First-principles data

According to GGA-PBEsol, a MnN3Sr3(0001) slab (P63/m, hexagonal) (7.8 Å thick film) has a mean nearest-neighbour distance of 2.088 angstrom, a film thickness measured between the outermost atomic centers of 5.147 angstrom and a minimum interatomic distance of 1.677 angstrom.
At the GGA-PBEsol level, a (100) film of RuIn3 (about 10 Å thick, with Ga for the outermost In) shows a mean nearest-neighbour distance of 2.604 angstrom, a thickness d from the bottommost to the topmost atom of 8.771 angstrom and a distance from a substituent to the closest unsubstituted atom of the slab of 2.458 angstrom.